Simulation summary

| formula | system | theory | remark | initial-state O 1s binding-energy shift (relative to its element's mean in the defect-free film) [eV] | initial-state O 1s binding-energy shift (relative to the same atom without the defect) [eV] |
|---|---|---|---|---|---|
| amorphous InGaZnO<sub>4</sub> | O atom (bonded to 3 In and 1 Ga; to 2 In and 1 Ga without the defect; 3.33 Å from the defect) at interstitial H (charge +1; as a hydroxyl; nearest metals Ga at 2.6 Å, In at 2.7 Å, In at 2.7 Å, Ga at 3.0 Å and Zn at 3.4 Å) | r²SCAN | not checked against measurements; a learned potential made the glass; includes a lasting rearrangement of the glass; without the cell's charged background, about 0.2 eV higher per unit of positive charge; with the core hole its sign may differ | -0.19 | 0.23 |
| Ga-Zn-O in the amorphous phase (Ga:Zn at. ratio 1:5) | O atom (bonded to 3 Zn; to 4 Zn without the defect; 1.69 Å from the defect) at interstitial H (charge +1; as a hydroxyl; nearest metals Zn at 2.5 Å, Zn at 2.6 Å, Zn at 2.6 Å, Zn at 2.7 Å and Zn at 2.7 Å) | r²SCAN | not checked against measurements; a learned potential made the glass; includes a lasting rearrangement of the glass; without the cell's charged background, about 0.2 eV higher per unit of positive charge; with the core hole its sign may differ | -0.17 | -0.20 |
| non-crystalline In–Ga–Zn oxide with [In]:[Ga]:[Zn] = 1:1:2 | O atom (bonded to 1 In, 1 Ga and 2 Zn; 3.20 Å from the defect) at an O vacancy (charge 0; the missing O was bonded to 2 In and 2 Zn; nearest metals Zn at 1.6 Å, In at 1.9 Å, In at 2.4 Å, Zn at 2.6 Å and Ga at 3.3 Å) | r²SCAN | not checked against measurements; a learned potential made the glass; with the core hole its sign may differ | 0.53 | 0.06 |
| amorphous Ga-Zn oxide (Ga:Zn = 2:1) | O atom (bonded to 2 Ga and 1 Zn; 2.55 Å from the defect) at an O vacancy (charge 0; the missing O was bonded to 2 Ga and 1 Zn; nearest metals Ga at 1.5 Å, Ga at 1.5 Å, Zn at 2.3 Å, Ga at 2.9 Å and Ga at 3.3 Å) | r²SCAN | not checked against measurements; a learned potential made the glass; with the core hole its sign may differ | -0.06 | 0.01 |
| amorphous In-Ga-Zn oxide (In:Ga:Zn = 2:3:1) | O atom (bonded to 2 Ga and 1 Zn; 3.88 Å from the defect) at interstitial H (charge -1; as a hydroxyl; nearest metals Ga at 2.3 Å, In at 2.7 Å, In at 2.8 Å, In at 3.1 Å and Ga at 3.2 Å) | r²SCAN | not checked against measurements; a learned potential made the glass; it may ionize in a larger cell; metals trap two of the electrons, and in HSE06 such forms are almost never as stable as charge +1; without the cell's charged background, about 0.2 eV higher per unit of positive charge; with the core hole its sign may differ | 0.07 | 0.25 |
| In-Zn-O in the amorphous phase (In:Zn at. ratio 5:1) | O atom (bonded to 3 In; 2.70 Å from the defect) at interstitial H (charge +1; as a hydroxyl; nearest metals In at 2.6 Å, In at 2.7 Å, In at 2.7 Å, In at 2.8 Å and In at 2.8 Å) | r²SCAN | not checked against measurements; a learned potential made the glass; without the cell's charged background, about 0.2 eV higher per unit of positive charge; with the core hole its sign may differ | -0.42 | 0.07 |
| In-Ga-O in the amorphous phase (In:Ga at. ratio 3:1) | O atom (bonded to 3 In; 3.42 Å from the defect) at an O vacancy holding one H (charge +1; as H on metal; the missing O was bonded to 3 In; nearest metals In at 2.2 Å, In at 2.5 Å, In at 2.6 Å, In at 2.8 Å and Ga at 3.0 Å) | r²SCAN | not checked against measurements; a learned potential made the glass; without the cell's charged background, about 0.2 eV higher per unit of positive charge; with the core hole its sign may differ | -0.19 | 0.13 |
| amorphous In-Ga-Zn oxide (In:Ga:Zn = 5:1:6) | O atom (bonded to 2 In, 1 Ga and 1 Zn; 3.20 Å from the defect) at an O vacancy (charge +2; the missing O was bonded to 1 In and 3 Zn; nearest metals Zn at 2.2 Å, In at 2.3 Å, Zn at 2.3 Å, Zn at 2.9 Å and Zn at 3.7 Å) | r²SCAN | not checked against measurements; a learned potential made the glass; includes a lasting rearrangement of the glass; without the cell's charged background, about 0.2 eV higher per unit of positive charge; with the core hole its sign may differ | 0.90 | 0.39 |
| In-Ga-O in the amorphous phase (In:Ga at. ratio 1:2) | O atom (bonded to 2 In and 2 Ga; 3.42 Å from the defect) at interstitial H (charge -1; as a hydroxyl; nearest metals Ga at 2.3 Å, Ga at 2.5 Å, In at 2.5 Å, Ga at 2.9 Å and In at 3.0 Å) | r²SCAN | not checked against measurements; a learned potential made the glass; metals trap two of the electrons, and in HSE06 such forms are almost never as stable as charge +1; includes a lasting rearrangement of the glass; without the cell's charged background, about 0.2 eV higher per unit of positive charge; with the core hole its sign may differ | -0.05 | 0.26 |
| non-crystalline In–Ga–Zn oxide with [In]:[Ga]:[Zn] = 1:3:6 | O atom (bonded to 4 Zn; to 1 Ga and 3 Zn without the defect; 2.44 Å from the defect) at an O vacancy (charge +2; the missing O was bonded to 1 Ga and 2 Zn; nearest metals Zn at 1.8 Å, Ga at 2.4 Å, Zn at 2.5 Å, Zn at 2.7 Å and Ga at 2.8 Å) | r²SCAN | not checked against measurements; a learned potential made the glass; includes a lasting rearrangement of the glass; without the cell's charged background, about 0.2 eV higher per unit of positive charge; with the core hole its sign may differ | 0.03 | -0.03 |
| In-Zn-O in the amorphous phase (In:Zn at. ratio 1:5) | O atom (bonded to 3 Zn; to 4 Zn without the defect; 1.56 Å from the defect) at interstitial H (charge +1; as a hydroxyl; nearest metals Zn at 2.4 Å, Zn at 2.5 Å, Zn at 2.5 Å, Zn at 2.6 Å and In at 2.7 Å) | r²SCAN | not checked against measurements; a learned potential made the glass; without the cell's charged background, about 0.2 eV higher per unit of positive charge; with the core hole its sign may differ | -0.29 | -0.48 |
| non-crystalline In–Ga–Zn oxide with [In]:[Ga]:[Zn] = 1:4:1 | O atom (bonded to 1 In and 2 Ga; 2.50 Å from the defect) at interstitial H (charge -1; as H on metal; nearest metals Ga at 1.5 Å, Ga at 2.6 Å, Ga at 2.6 Å, In at 2.9 Å and Zn at 3.2 Å) | r²SCAN | not checked against measurements; a learned potential made the glass; usually not the lowest form at this charge; includes a lasting rearrangement of the glass; without the cell's charged background, about 0.2 eV higher per unit of positive charge; with the core hole its sign may differ | -0.17 | 0.06 |